Simulation summary

* zinc blende Al0.75Sc0.25N co-doped with 2.08% Ca and 2.08% Hf on the cation sites, σ = 0, single SQS configuration, Al34Sc12HfCaN48: r2SCAN (remark: not checked against measurements) a 4.526 Å
* a-Si3N4 surface bearing 4.3 NH2 groups and 4.3 NH groups per nm², inhibitor layer of iodoethane (bound by EtI + H* → C2H5* + HI), supercell area of 1.16 nm²: r2SCAN+rVV10 (remark: this method missed its lab check on layers' densities and losses; one patch of a glass that a learned potential made; the full layer is unfavourable at 200 °C and 100 Pa; the slab has a lower form; this layer may not form) coverage-dependent reaction energy per added molecule (4.3 to 5.2 molecules per nm²) 0.45 eV, coverage-dependent reaction energy per added molecule (5.2 to 6 molecules per nm²) 0.78 eV
* CH2NH on N-terminated ε-TaN(10-11): detailed balance with unit sticking on r2SCAN+rVV10//rev-vdW-DF2 (remark: the same calculation in rev-vdW-DF2 missed its lab check on binding energies) desorption rate constant at 200 °C, log10(k/s⁻¹) -20.4, desorption rate constant at 300 °C, log10(k/s⁻¹) -13.8, desorption rate constant at 400 °C, log10(k/s⁻¹) -9.1
* gaseous SiH3SiH2F: ωB97X-D3(BJ) molecular dipole moment 1.31 D
* α-quartz SiO2, bromine incorporated on the oxygen sublattice (Br_{O}), ground-state structure at each charge state q: DD-r2SCAN (remark: not checked against measurements) lowest principal value of the elastic dipole tensor for q = +1, EF = E_VBM (positive = expansive) 1.2 eV, intermediate principal double-force moment of the defect (elastic dipole, positive = expansive), charge +1, Fermi level at the top of the valence band 3.3 eV, highest principal component of the elastic dipole tensor, P_max (charge state +1, Fermi level at the valence band maximum, positive for expansion of the host) 10.4 eV
* gaseous Mn(CO), name: carbonylmanganese: ωB97M-V//ωB97X-D3(BJ) (remark: not checked against measurements) vertical ionization potential 7.54 eV
* acid-hydrolytic rupture of the Si–N linkage of Si(NHSiH3)3-NH2 (a molecular model of silicon nitride) by H3O⁺ in aqueous media, 3 additional explicit H₂O, etchant at 1 mol L⁻¹, associative reaction path: ωB97M-V/SMD//B3LYP-D4 (remark: this method missed its lab check) ΔGRC relative to isolated reactants (T = 25 °C) -14.0 kJ/mol, Gibbs free energy change at 25 °C from the separated reactants to transition state 1 (Si-O bond-forming step) 15.3 kJ/mol, Gibbs free energy of the intermediate (adduct) relative to the separated reactants at 25 °C 1.5 kJ/mol, G(TS2) − G(separated reactants) for Si–N bond breaking with H transfer at 25 °C 16.7 kJ/mol, G_rel of the product complex (25 °C, reference: infinitely separated reactants) -71.3 kJ/mol
* single Sn atom on free-standing graphene with a six-atom vacancy (one ring removed) whose 6 edge atoms are each terminated by one F: HSE06+rVV10 on r2SCAN+rVV10 geometries (remark: the same calculation in r2SCAN+rVV10 missed its lab check; the highest hop lies on one face, not in the crossing) relative energy of the permeation transition state (reference: isolated atom) 0.35 eV, energy relative to an adatom on the pristine sheet at the transition state for passing through 0.81 eV
* gaseous Al(NH2)3, name: triamidoaluminium: ωB97M-V//ωB97X-D3(BJ) (remark: not checked against measurements) adiabatic ionisation potential (AIP) 8.99 eV
* the gas-phase reaction [AlCl2(NEtMe)]2 → 2 AlCl2(NEtMe): ωB97M-V//PBE0-D3(BJ) (remark: not checked against measurements) dissociation enthalpy (T = 298 K) 282.8 kJ/mol, Gibbs free energy change of the reaction at 298 K and 1 bar 211 kJ/mol, Gibbs free energy change of the reaction at 500 K and 1 bar 163 kJ/mol, Gibbs free energy change of the reaction at 700 K and 1 bar 117 kJ/mol
* In-doped Ge (Fd-3m, 3.12 at.% substitutional In, 1.4×10²¹ cm⁻³), periodic charge-neutral doping, pristine r2SCAN lattice constants, SOC not included, using the L-valley conduction band edge: HSE06 on r2SCAN geometries (remark: this method missed its lab check; the band edge that is followed isn't the host's outermost in this method) calculated energy gap change due to doping, between the band edges of host character -0.114 eV
* NaCl-type Al0.75Sc0.25N with Y substituting 16.7% of the cations, σ = 0, single SQS configuration, Al28Sc12Y8N48: HSE06 on r2SCAN+rVV10 geometries (remark: the same calculation in r2SCAN+rVV10 missed its lab check) total energy difference with respect to the wurtzite phase 159.5 meV per formula unit
* gaseous HNCO, name: isocyanic acid: ωB97M-V//ωB97X-D3(BJ) (remark: not checked against measurements; the ion is at best metastable) negative-ion vertical detachment energy 0.90 eV
* surface reaction CH2C(O)CHCO_ads → CH2C(CH)O_ads + CO_ads over Ru(0001): harmonic transition-state theory on optB88-vdW//rev-vdW-DF2 (remark: the same calculation in rev-vdW-DF2 missed its lab check on barriers) base-10 logarithm of the forward reaction rate constant in s⁻¹ at 200 °C 4.2, base-10 logarithm of the forward reaction rate constant in s⁻¹ at 300 °C 6.0, base-10 logarithm of the forward reaction rate constant in s⁻¹ at 400 °C 7.2, log₁₀(k_−1/s⁻¹), reverse step, per site with θ = 1 for each reacting adsorbate, T = 300 °C 3.0
* gas-phase dissociative ionization e⁻ + NEtMe2 → NEtMe⁺ (rearranged) + CH3 + 2 e⁻, parent molecule: ethyldimethylamine: CCSD(T)//ωB97X-D3(BJ) thermodynamic threshold (T = 0 K) 8.48 eV
* dissociative attachment process e + GaH2(OH) → H⁻ + GaH(OH) in the gas phase: ωB97M-V//ωB97X-D3(BJ) (remark: not checked against measurements) thermodynamic threshold (T = 0 K) 2.57 eV
* monoclinic (P21/c) ZrO2 with Be on 9.38% of the cation sites and compensating vacancies on 4.69% of the O sites, stress-free, one quasi-random Zr29Be3O61 cell: HSE06 (remark: not checked against measurements) shortest lattice parameter of the pseudocubic cell 5.151 Å, bpc (apc ≤ bpc ≤ cpc) 5.172 Å, longest pseudocubic axis 5.322 Å
* As-doped Si (Fd-3m, 3.12 at.% substitutional As, 1.5×10²¹ cm⁻³), without spin-orbit coupling, periodic arrangement of neutral dopant atoms, undoped bulk r2SCAN cell dimensions: TASK on r2SCAN geometries (remark: not checked against measurements) rms electron–defect scattering matrix element of the dopant multiplied by supercell volume Ω, for q = 1.15 Å⁻¹ at 0.13 eV from the conduction band edge 44 eV Å³
* a single Ru adatom on W(110) with Sb in a quarter of its top layer: r2SCAN+rVV10 (remark: the adatom is metastable, as it's lower once it enters or rearranges the surface; the adatom is partly embedded, or the surface buckles under it; the added element's arrangement is assumed) nearest-neighbor W distance at the lowest-energy site 2.39 Å, vertical distance above the outermost atom of the clean surface, at the minimum-energy site 0.64 Å, Bader charge at the most stable site -0.66 e, absolute value of the Hirshfeld-projected spin moment on the adatom, most stable site 0.00 μ_B
* He + Os system (two neutral atoms in free space), lowest state found, E(AB) − E(A) − E(B): scalar-relativistic LDA (remark: not checked against measurements; lacks spin-orbit coupling, which matters here) interatomic potential at 0.6 Å 139.6 eV, interatomic potential at 0.7 Å 80.30 eV, interatomic potential at 0.8 Å 47.16 eV, interatomic potential at 0.9 Å 27.72 eV, interatomic potential at 1 Å 16.05 eV, interatomic potential at 1.1 Å 9.064 eV
* gaseous CoCl, name: cobalt monochloride: PBE0-D3(BJ)//ωB97X-D3(BJ) (remark: not checked against measurements) adiabatic ionisation potential (AIP) 8.59 eV, vertical electron affinity 1.40 eV, electron affinity (adiabatic) 1.46 eV, negative-ion vertical detachment energy 1.70 eV
* the gas-phase reaction Fe(CO)4(PMe3) → Fe(CO)4 + PMe3: a collision-limit estimate on ωB97M(2)//PBE0-D3(BJ) (remark: not checked against measurements; far from the other functionals; a ground state's spin is unsure) common logarithm of an upper bound on the high-pressure-limit rate constant in s⁻¹ at 200 °C -15.0, common logarithm of an upper bound on the high-pressure-limit rate constant in s⁻¹ at 300 °C -8.8, common logarithm of an upper bound on the high-pressure-limit rate constant in s⁻¹ at 400 °C -4.4
* cyclo[CCCH2CH2CCHCH2CH2] adsorbed on Ir(211): rev-vdW-DF2 minimum adsorbate–surface C–Ir distance 2.01 Å, d_max(C-C) within the adsorbate 1.56 Å
* gas-phase abstraction Co(tmeda)Cl2 + H → Co(tmeda)Cl + HCl, tmeda: tetramethylethylenediamine: transition-state theory with Eckart tunneling on r2SCAN-D4//ωB97X-D3(BJ) (remark: not checked against measurements; in ωB97M-V at 300 °C it's limited by collisions, so only an upper bound; overstated, as the saddle lies below the reactants) log₁₀ of the second-order rate constant (cm³ molecule⁻¹ s⁻¹) in the infinite-pressure limit at 100 °C -8.7, log₁₀ of the second-order rate constant (cm³ molecule⁻¹ s⁻¹) in the infinite-pressure limit at 200 °C -8.6, log₁₀ of the second-order rate constant (cm³ molecule⁻¹ s⁻¹) in the infinite-pressure limit at 300 °C -8.6, log₁₀ of the second-order rate constant (cm³ molecule⁻¹ s⁻¹) in the infinite-pressure limit at 400 °C -8.5
* (Sr, Ti)-codoped w-AlN with Sr on 25% and Ti on 25% of cation sites, σ = 0, single SQS configuration, Al24Sr12Ti12N48: r2SCAN+rVV10 effective CN of N 3.0, mean bond length at N sites 1.919 Å
* rutile SnO2 [P42/mnm], F on O's site: DD-RSH-CAM + a hydrogenic model with r2SCAN's band mass (remark: the host's gap may be too wide; this method missed its lab check) E(+1/0) - E_VBM 4.12 eV, E_CBM - E(+1/0) 0.03 eV
* dissociation of adsorbed HCHO into adsorbed HCO and an adsorbed H atom on Si-terminated MnP-type RhSi(011) (axes b < a < c): rev-vdW-DF2 length of the breaking C-H bond in the transition state 1.59 Å, magnitude of the imaginary vibrational wavenumber at the saddle point, slab kept rigid 917 cm⁻¹, transition-state net Bader charge of the adsorbate -1.12 e, ZPE difference between transition state and initial state -0.13 eV
* a-InGaZnO (In:Ga:Zn = 1:1:2), Zn atom (bonded to 4 O at 1.90 to 2.13 Å), quenched structure 5, no defects: r2SCAN (remark: such values missed their lab check; a learned potential made the glass; the sign means little, as η is near 1) C_Q(⁶⁷Zn) 26.9 MHz, EFG asymmetry parameter η 0.94
* Re2Al [I4/mmm], single Al self-diffusion hop by the vacancy mechanism, 4.22 Å hop along (-1, 1, 0) in fractional coordinates: RPBE + a wind-force scattering model (remark: the same calculation in r2SCAN missed its lab check; its sign is often wrong in transition metals) wind effective valence times resistivity, K, with the current parallel to the atomic jump (negative sign for a wind force along the electron flow) 63 μΩ-cm
* the first intermediate in the aqueous oxidation of the Si-P bond of SiH2(OH)-PH2 (a cluster model of phosphorus-doped silicon) by peracetic acid, 3 further explicit waters, etchant at 1 mol/L, multistep oxidation; at this point: with the bond whole after the oxidant has split: ωB97M-V/SMD//B3LYP-D4 Si-P Wiberg bond order (bond to the leaving group) 0.80, IAO atomic charge at the Si centre 1.02 e, intrinsic atomic orbital (IAO) charge of the departing phosphorus 0.93 e
* amorphous In-Ga-Zn oxide (In:Ga:Zn = 1:1:4), O atom (bonded to 4 Zn at 1.94 to 2.27 Å), defect-free, quenched sample 3: LAK on r2SCAN geometries (remark: such values missed their lab check; a learned potential made the glass; the sign means little, as η is near 1) electric quadrupole coupling constant C_Q of the O-17 nucleus -2.14 MHz
* clean AlN (10-10), reaction In(CH3)3(g) → In(CH3)2* + CH3* (dissociative adsorption; In(CH3)2 goes to the N atom and CH3 to the Al atom) at two bonded surface atoms (bare Al and bare N), surface supercell of 1.23 nm²: r2SCAN+rVV10 zero-point energy correction to the reaction energy from the separated reactants to the product 0.05 eV